Calculated properties

With HSE06 hybrid DFT, we obtain for B on the N site neighboring a H interstitial in hexagonal boron nitride (at the measured lattice, charge 0, spin 1/2, about Cs symmetry, nucleus: B with 1 H at 1.24 Å and 3 B at 1.59 to 1.69 Å, part of the defect and with the most spin) (remark: in a test radical the isotropic part was over 25% off the all-electron value) a ¹¹B isotropic HFCC of 37.1 MHz and an A_dip(¹¹B) (A∥ = A_iso + 2A_dip) of 32.6 MHz.